Computed values

crystal & symmetry & system & theory & average distance between the defect Al and its 2 neighbouring Si atoms in a supercell of 64 lattice sites sampled at a single k-point [Å] \\
\hline
diamond cubic Si & Fd-3m, cubic & Ni_i–Al_Si, charge -1, Cs symmetry & RPBE at r2SCAN's lattice & 2.389 \\